Ca$_2$Pd$_7$GaP$_3$ in I$\bar{4}$m2, neutral antisite Ca on the Pd sublattice (site 3 of 4), cell size N$_{atoms}$ = 26 by HSE06 → near-Fermi-level density of states (DOS, window half-width ≈ 0.4 eV) 0.304 states/eV per atom
Ca$_6$ZnGa in I4/mmm by PBEsol (remark: doubtful: it relaxed to a cell whose proportions differ from the given one's by over 8%) → near-Fermi-level density of states (DOS, window half-width ≈ 0.4 eV) 0.852 states/eV per atom
Fe$_6$CoPtNi$_4$ in Cm, neutral Fe vacancy defect (site 6 of 6), cell size N$_{atoms}$ = 36 by HSE06 (remark: doubtful: the cells may be in different spin or electronic states, so their differences needn't come from the stated change) → near-Fermi-level density of states (DOS, window half-width ≈ 0.4 eV) 0.345 states/eV per atom, spin polarization ratio near the Fermi energy -37.14 %, total spin magnetic moment of the cell 68.27 Bohr magnetons, max. atomic spin moment m$_s$ 3.415 Bohr magnetons
HfNb$_5$C$_4$ in P$\bar{1}$, neutral Hf self-interstitial, cell size N$_{atoms}$ = 30 by HSE06 → near-Fermi-level density of states (DOS, window half-width ≈ 0.4 eV) 0.305 states/eV per atom
YIr$_6$Ge$_3$Si in P$\bar{6}$m2, neutral Ge vacancy defect, cell size N$_{atoms}$ = 33 by PBEsol → near-Fermi-level density of states (DOS, window half-width ≈ 0.4 eV) 0.448 states/eV per atom
1T-silicon ditelluride by r2SCAN+rVV10+SOC (remark: doubtful) → near-Fermi-level density of states (DOS, window half-width ≈ 0.4 eV) 0.353 states/eV per atom
Ta2Pd9Te in P4/mmm by r2SCAN+D3(BJ) → near-Fermi-level density of states (DOS, window half-width ≈ 0.4 eV) 0.418 states/eV per atom
Hf$_5$TiC$_3$N$_3$ in P3m1, substitutional B on the C site (site 1 of 3), substituted fraction x = 1/9 by HSEsol → near-Fermi-level density of states (DOS, window half-width ≈ 0.4 eV) 0.190 states/eV per atom